Calculated properties

| Formula | Space group | System | Method | Remark | Result |
|---|---|---|---|---|---|
| V_O–F complex near the a-HfO₂/a-InGaZnO₄ interface | - | 1.0 Å into the a-InGaZnO₄ from interface 1 | r²SCAN | one site in one model; includes a wider rearrangement of the stack; a lower structure may be missing; not checked against measurements | defect passivation energy, F₂ molecule reference, mid-gap Fermi level of amorphous InGaZnO₄ (negative = energy released) -2.94 eV; energy of reaction for passivation from HF with 1/2 H₂ given off, Fermi energy at midgap of amorphous InGaZnO₄ (negative = exothermic) -0.13 eV |
| a-GaZnO (Ga:Zn = 2:1) | - | O atom (neighbours Ga at 1.83 Å (which has 3 O), Ga at 1.89 Å (4 O), Zn at 2.13 Å (4 O); 3.15 Å from the defect) at an O vacancy holding one H (charge 0; as H on metal; the missing O was bonded to 3 Ga; nearest metals Ga at 1.7 Å, Ga at 1.9 Å, Ga at 2.2 Å, Zn at 3.1 Å and Ga at 3.1 Å) | HSE06 on r2SCAN geometries | not checked against measurements; a learned potential made the glass; this form is never the stable one in HSE06 | ¹⁷O isotropic hyperfine coupling constant -38.7 MHz; ¹⁷O HFC tensor principal value of least magnitude -30.2 MHz; oxygen-17 principal hyperfine parameter A of intermediate magnitude -30.2 MHz; principal value of A(¹⁷O) with the largest magnitude -55.6 MHz |
| gaseous RuF(OH) | - | name: fluoro(hydroxo)ruthenium | ωB97M-V//ωB97X-D3(BJ) | - | ground-state 2S + 1 value 5 |
| alpha-Al2O3 | R-3c | As on Al's site, in its lowest form at each charge | HSE | not checked against measurements | lowest principal elastic dipole moment at charge 0 (positive sign: defect expands the lattice) 11.7 eV; intermediate principal elastic dipole component, charge 0 (sign convention: positive = expansive) 16.7 eV; largest principal value of the elastic dipole tensor in charge state 0 (positive for lattice expansion) 16.7 eV |